Calculated properties

r²SCAN gives K2InGaSb2 (Cm) an arithmetic mean of the Voigt and Reuss shear moduli of 9.41 GPa, a modulus of elasticity (Hill average) of 24.86 GPa, a polycrystalline Poisson's ratio ν (Hill average) of 0.321, a vL (polycrystal) of 2.962 km s⁻¹ and a transverse sound velocity vt of the polycrystalline aggregate of 1.522 km s⁻¹.